DFT results

compound & space group & case & functional & remark & result \\
\hline
Cu$_2$CdSiSe$_3$S & Pmn2$_1$ & temperature: 300 & Boltzmann equation in the hybrid HSE06 & - & direction-averaged lattice thermal conductivity κ$_{lat}$ at room temperature from the HSE06 phonon BTE 2.96 W m-1 K-1; κ$_L$ along the lowest-κ$_L$ direction (HSE06, 300 K) 2.47 W m-1 K-1; κ$_L$,max/κ$_L$,min at room temperature (HSE06, BTE) 1.31; average fractional linewidth Γ/ω at room temperature from the HSE06 phonon BTE 3.46 %; wave-like tunneling fraction of κ$_L$ at room temperature from the Boltzmann transport equation with HSE06 3.75 % \\
Li$_2$VF$_4$ & Imma & temperature: 300 & Boltzmann equation in the hybrid HSE06 & without scattering by spins & direction-averaged lattice thermal conductivity κ$_{lat}$ at room temperature from the HSE06 phonon BTE 4.33 W m-1 K-1; lattice contribution to the thermal conductivity at room temperature, minimized over direction (Boltzmann equation, HSE06 hybrid functional) 3.52 W m-1 K-1; κ$_L$,max/κ$_L$,min at room temperature (HSE06, BTE) 1.56 \\
KSi3As3 & Pbam & temperature: 300 & Boltzmann equation in the hybrid HSE06 & - & direction-averaged lattice thermal conductivity κ$_{lat}$ at room temperature from the HSE06 phonon BTE 2.14 W m-1 K-1; lattice contribution to the thermal conductivity at room temperature, minimized over direction (Boltzmann equation, HSE06 hybrid functional) 0.48 W m-1 K-1; κ$_L$,max/κ$_L$,min at room temperature (HSE06, BTE) 10.19; average fractional linewidth Γ/ω at room temperature from the HSE06 phonon BTE 1.96 %; wave-like tunneling fraction of κ$_L$ at room temperature from the Boltzmann transport equation with HSE06 6.30 % \\
Sc$_3$AgS & Cmcm & temperature: 300 & Boltzmann equation in the hybrid HSE06 & without scattering by electrons; metallic, and in good metals electrons carry most of the heat; the lattice part leaves out scattering by electrons, so may be too high & direction-averaged lattice thermal conductivity κ$_{lat}$ at room temperature from the HSE06 phonon BTE 4.13 W m-1 K-1; κ$_L$ along the lowest-κ$_L$ direction (HSE06, 300 K) 2.84 W m-1 K-1; κ$_{lat}$ anisotropy (most conductive over least conductive direction) at room temperature in HSE06 1.73 \\
Ag$_2$BeSiTe$_4$ & I-4 & temperature: 300 & Boltzmann equation in the hybrid HSE06 & - & direction-averaged lattice thermal conductivity κ$_{lat}$ at room temperature from the HSE06 phonon BTE 1.87 W m-1 K-1; lattice contribution to the thermal conductivity at room temperature, minimized over direction (Boltzmann equation, HSE06 hybrid functional) 1.69 W m-1 K-1; κ$_L$,max/κ$_L$,min at room temperature (HSE06, BTE) 1.16; average fractional linewidth Γ/ω at room temperature from the HSE06 phonon BTE 2.55 % \\
Ca$_4$MnO$_5$ & C2/m & temperature: 300 & Boltzmann equation in the hybrid HSE06 & without scattering by spins & direction-averaged lattice thermal conductivity κ$_{lat}$ at room temperature from the HSE06 phonon BTE 4.58 W m-1 K-1; κ$_L$ along the lowest-κ$_L$ direction (HSE06, 300 K) 3.61 W m-1 K-1; κ$_{lat}$ anisotropy (most conductive over least conductive direction) at room temperature in HSE06 1.51 \\
Cu$_2$Ga$_2$SeS$_3$ & C2 & temperature: 300 & Boltzmann equation in the hybrid HSE06 & - & direction-averaged lattice thermal conductivity κ$_{lat}$ at room temperature from the HSE06 phonon BTE 8.06 W m-1 K-1; lattice contribution to the thermal conductivity at room temperature, minimized over direction (Boltzmann equation, HSE06 hybrid functional) 7.30 W m-1 K-1; κ$_L$,max/κ$_L$,min at room temperature (HSE06, BTE) 1.18; average fractional linewidth Γ/ω at room temperature from the HSE06 phonon BTE 3.08 %; wave-like tunneling fraction of κ$_L$ at room temperature from the Boltzmann transport equation with HSE06 1.72 % \\
Sc$_2$WO$_6$ & P4$_2$/mnm & temperature: 300 & Boltzmann equation in the hybrid HSE06 & - & direction-averaged lattice thermal conductivity κ$_{lat}$ at room temperature from the HSE06 phonon BTE 9.81 W m-1 K-1; lattice contribution to the thermal conductivity at room temperature, minimized over direction (Boltzmann equation, HSE06 hybrid functional) 9.32 W m-1 K-1; κ$_L$,max/κ$_L$,min at room temperature (HSE06, BTE) 1.08; average fractional linewidth Γ/ω at room temperature from the HSE06 phonon BTE 2.38 %; wave-like tunneling fraction of κ$_L$ at room temperature from the Boltzmann transport equation with HSE06 6.54 % \\
MgHg$_2$Te$_3$ & Imm2 & temperature: 300 & Boltzmann equation in the hybrid HSE06 & - & direction-averaged lattice thermal conductivity κ$_{lat}$ at room temperature from the HSE06 phonon BTE 1.22 W m-1 K-1; lattice contribution to the thermal conductivity at room temperature, minimized over direction (Boltzmann equation, HSE06 hybrid functional) 1.07 W m-1 K-1; κ$_L$,max/κ$_L$,min at room temperature (HSE06, BTE) 1.27; average fractional linewidth Γ/ω at room temperature from the HSE06 phonon BTE 4.93 %; wave-like tunneling fraction of κ$_L$ at room temperature from the Boltzmann transport equation with HSE06 5.60 % \\
Sc$_2$GeTe$_4$ & C2/m & temperature: 300 & Boltzmann equation in the hybrid HSE06 & - & direction-averaged lattice thermal conductivity κ$_{lat}$ at room temperature from the HSE06 phonon BTE 0.90 W m-1 K-1; lattice contribution to the thermal conductivity at room temperature, minimized over direction (Boltzmann equation, HSE06 hybrid functional) 0.79 W m-1 K-1; κ$_L$,max/κ$_L$,min at room temperature (HSE06, BTE) 1.33; average fractional linewidth Γ/ω at room temperature from the HSE06 phonon BTE 6.62 %; wave-like tunneling fraction of κ$_L$ at room temperature from the Boltzmann transport equation with HSE06 21.67 % \\
Mg$_2$HgZnS$_4$ & I-42m & temperature: 300 & Boltzmann equation in the hybrid HSE06 & - & direction-averaged lattice thermal conductivity κ$_{lat}$ at room temperature from the HSE06 phonon BTE 4.97 W m-1 K-1; lattice contribution to the thermal conductivity at room temperature, minimized over direction (Boltzmann equation, HSE06 hybrid functional) 3.77 W m-1 K-1; κ$_L$,max/κ$_L$,min at room temperature (HSE06, BTE) 1.48; average fractional linewidth Γ/ω at room temperature from the HSE06 phonon BTE 1.82 %; wave-like tunneling fraction of κ$_L$ at room temperature from the Boltzmann transport equation with HSE06 2.88 % \\
AgHg$_2$GaS$_4$ & I-42m & temperature: 300 & Boltzmann equation in the hybrid HSE06 & - & direction-averaged lattice thermal conductivity κ$_{lat}$ at room temperature from the HSE06 phonon BTE 0.78 W m-1 K-1; lattice contribution to the thermal conductivity at room temperature, minimized over direction (Boltzmann equation, HSE06 hybrid functional) 0.71 W m-1 K-1; κ$_L$,max/κ$_L$,min at room temperature (HSE06, BTE) 1.15; average fractional linewidth Γ/ω at room temperature from the HSE06 phonon BTE 4.58 %; wave-like tunneling fraction of κ$_L$ at room temperature from the Boltzmann transport equation with HSE06 14.65 % \\